First-principles data

r²SCAN predicts that the metal/barrier/metal stack of fcc Cu(111), 4 atomic planes of NaCl-structure TiN(001), and fcc Cu(111) (stack listed bottom to top, 5:3:5 surface unit cells, maximum strain 2.3%, twist between close-packed rows of successive crystals 14° then 14°, leads twinned) (remark: an idealized interface) has a net Bader charge per unit area of the lower Cu of -1.0 e/nm², a Bader charge per area on the TiN (positive = electron deficit) of 2.1 e/nm² and a net charge per unit area of the top Cu from Bader analysis of -1.0 e/nm².
r²SCAN gives the fcc Cu(111) / 1 atomic plane of bcc W(110) / fcc Cu(111) junction (bottom/middle/top, surface cell ratio 9:7:9, ε_max = 1.7%, in-plane rotation of close-packed rows between adjacent crystals 7° (lower interface), 7° (upper interface), leads co-oriented) (remark: an idealized interface) a net Bader charge per unit area of the lower Cu of -2.0 e/nm², a tungsten net Bader charge per unit area of 4.0 e/nm² and a net charge per unit area of the top Cu from Bader analysis of -2.0 e/nm².
r²SCAN gives the fcc Cu/CsCl-type OsSi interface with (111)/(110) orientation (layers bottom-up, 18:8 surface cells, max. strain 1.5%, close-packed directions parallel) (remark: an idealized interface) a net Bader charge per unit area of the lower Cu of 0.2 e/nm² and an upper-OsSi net Bader charge per unit area of -0.2 e/nm².
r²SCAN predicts that the fcc Cu(111) / Al3-terminated C15 Al2Ca(111) junction (stacking from bottom to top, 19:4 coincidence cell, strain ≤ 1.2%, close-packed rows rotated by 23° from one crystal to the next) (remark: an idealized interface; a layer is distorted or partly rebuilt) has a net Bader charge per unit area of the lower Cu of -8.7 e/nm² and an upper-Al2Ca net Bader charge per unit area of 8.7 e/nm².